{"compound": "Cu4Se3S", "space_group": "P63/mmc", "method": "r2SCAN+rVV10", "formation energy [eV per atom]": -0.21}
{"compound": "YbMg5Pd", "space_group": "Cmcm", "method": "DFT (PBEsol)", "shear modulus μ [GPa]": 24, "E-modulus [GPa]": 62}
{"compound": "monoclinic Cd4GeTeS5", "space_group": "Cc, No. 9", "system": "(100) surface", "method": "r2SCAN meta-GGA", "surface formation energy [J/m^2]": 0.37}
{"compound": "monoclinic NbTaO3F3", "space_group": "Cc, No. 9", "method": "r2SCAN, from the Fermi surface", "mean plasma frequency [eV]": 2.42}
{"compound": "tetragonal Cu7Bi8AgO8S8", "space_group": "P-4m2, No. 115", "method": "r2SCAN+rVV10", "magnetic moment [μB per atom]": 0.00}
{"compound": "K2TlW2Mo2O12", "space_group": "P-4m2", "method": "r2SCAN meta-GGA", "minimum plasma energy over polarizations [eV]": 4.63, "intermediate-to-maximum principal plasma frequency ratio": 1, "solar absorption efficiency of a flat surface [%]": 52, "T_vis (daylight, 200 nm thick film) [%]": 9, "plasmonic quality factor −ε1/ε2 at 555 nm": 0.00, "power reflection coefficient at 555 nm [%]": 8}
{"compound": "monoclinic NbTiHgLiO6", "space_group": "Pc, No. 7", "system": "(010) surface", "method": "r2SCAN meta-GGA", "ionization potential [eV]": 7.00}
{"compound": "tetragonal RhSc2N", "space_group": "P4mm, No. 99", "method": "DFT (PBEsol)", "bulk elastic modulus [GPa]": 171}
{"compound": "orthorhombic LaAsO", "space_group": "Cmcm, No. 63", "method": "DFT (PBEsol)", "magnetic moment [μB per atom]": 0.00}
{"compound": "triclinic Ga3OCl5", "space_group": "P-1, No. 2", "system": "(1-11) surface", "method": "r2SCAN+rVV10", "surface formation energy [J/m^2]": 0.15}
{"compound": "triclinic Ta7AcO19", "space_group": "P1, No. 1", "method": "HSE06 hybrid DFT", "calculated smallest valence-to-conduction band separation at the same k-point [eV]": 4.60, "density ρ [g cm⁻³]": 8.15, "decomposition energy ΔEd (compound minus competing phases) [meV atom⁻¹]": 33}
{"compound": "orthorhombic LiNiCrP2O8", "space_group": "Pmn2_1, No. 31", "method": "Boltzmann equation in r2SCAN+U", "wave-like tunneling fraction of the lattice thermal conductivity at 300 K from the Boltzmann transport equation with r2SCAN+U [%]": 4.48, "average phonon linewidth-to-frequency ratio at 300 K from the Boltzmann transport equation with r2SCAN+U [%]": 1.71}